{"compound": "PbBiO2Cl", "space_group": "Cmcm", "system": "(010) surface", "method": "band alignment in G0W0 (on r2SCAN's bands)", "ionisation energy by G0W0 [eV]": 7.55, "electron affinity by G0W0 at the most stable face [eV]": 4.14}